Crystal & Symmetry & Case & Functional & Theoretical band gap [eV] & measured \\
\hline
GaYBa2S5 & No. 36 & -1% (010) biaxial strain & DFT-HSE06 & 2.80 & - \\
ordered Hg1.5Cd1.5Sb2 & No. 111 & pressurized to 6 GPa & DFT-HSE06 & 0.00 & - \\
ordered In0.5Ga0.5S & No. 123 & - & PW91 & 0.00 & - \\
BiAl2Se4 & No. 126 & - & HSEsol & 2.93 & - \\
BaK2Si4 & No. 46 & -0.75% (001) biaxial strain & HSEsol & 1.71 & - \\
ordered Mg0.5Cd0.5GaAlO4 & No. 44 & - & MS2 & 3.05 & - \\
WO3 & Cmcm & - & GW (G0W0@PBE) & 2.32 & WO3 (P21/c): band gap = 2.6 eV (n-type) \\
GaSc2N3 & No. 12 & - & DFT-r2SCAN & 1.42 & - \\
CuSbS2 (copper antimony disulfide) & No. 62 & - & DFT-HSE06 & 1.51 & optical gap = 1.5 eV (surface oxidised to antimony oxide, optical measurements) \\
ordered Cd0.5Hg0.5Te & No. 156 & pressurized to 2 GPa & DFT-PBEsol & 0.00 & - \\
ordered Fe2Sb0.5As0.5 & No. 99 & -1.2% (110) biaxial strain & DFT-PBEsol & 0.00 & - \\
SnSi3CGe3 & No. 6 & - & DFT-r2SCAN & 0.00 & - \\